Calculated properties

At the MS0 level, a slab model of the (110) surface of YScAuAg (with a thickness of about 10 Å) shows a density of states within about 0.2 eV of the Fermi energy of 0.840 states/eV per atom.
At the WC level, a slab model of the (10-11) surface of Ti₂Ta (with a thickness of about 9 Å) shows a density of states within about 0.2 eV of the Fermi energy of 1.842 states/eV per atom.
At the r2SCAN+D3(BJ)-ATM level, a (11-20)-oriented surface of TiMo₂RuN₄ (P-3m1) (t_film = 7.1 Å) (remark: doubtful: the average over energy may be far from the value at the Fermi level itself, and can even change the other way) shows a density of states within about 0.2 eV of the Fermi energy of 0.599 states/eV per atom.
At the DFT (LDA) level, PtSi₂ (Pnnm) shows a density of states within about 0.2 eV of the Fermi energy of 0.342 states/eV per atom.
According to DFT-PBEsol, CoPdNi (C2/m) has a density of states within about 0.2 eV of the Fermi energy of 0.938 states/eV per atom, a degree of spin polarisation around EF of -69.61 % and a max. atomic spin moment ms of 1.887 μB.
According to DFT-PBEsol, the (100) surface of In2GaTe2Se (Imm2) (8.4 Å film) has a density of states within about 0.2 eV of the Fermi energy of 0.424 states/eV per atom.
According to DFT (r2SCAN), a (100)-oriented surface of Ti₂Ag (I4/mmm) (t_film = 5.8 Å) has a density of states within about 0.2 eV of the Fermi energy of 1.422 states/eV per atom.
According to HSEsol, a (10-10)-oriented surface of Fe₂Co₂PtNi (P-3m1) (t_film = 3.5 Å) has a density of states within about 0.2 eV of the Fermi energy of 0.357 states/eV per atom, a degree of spin polarisation around EF of -27.77 % and a max. atomic spin moment ms of 3.372 μB.
According to DFT (r2SCAN), AuIn₈ (I4/mmm) has a density of states within about 0.2 eV of the Fermi energy of 0.404 states/eV per atom.
At the hybrid DFT (HSE06) level, a (11-20)-oriented surface of InVSe₂ (P-6m2) (t_film = 8.2 Å) shows a density of states within about 0.2 eV of the Fermi energy of 0.344 states/eV per atom.
According to DFT (r2SCAN), the (11-20) surface of Hf4C2AsTe (P-6m2) (6.9 Å film) has a density of states within about 0.2 eV of the Fermi energy of 0.463 states/eV per atom.
At the hybrid DFT (HSE06) level, RhPt (P4/nmm) shows a density of states within about 0.2 eV of the Fermi energy of 0.962 states/eV per atom and an average electron speed at the Fermi level of 5.124 10⁵ m/s.